{"formula": "monoclinic hafnium dioxide", "case": "(Ta_Hf + C_O) complex, charge state -1, 4-fold coordinated O site, C1 symmetry", "xc": "RPBE at r²SCAN's lattice", "carbon–tantalum bond distance in the defect center [angstrom]": 1.964}